Computed values

Q: What does TM give for Sn3SbBi3 (No. 2) (remark: doubtful: it includes the strain energy of another functional's geometry)?
A: The formation energy from the elements is 0.01 eV atom⁻¹.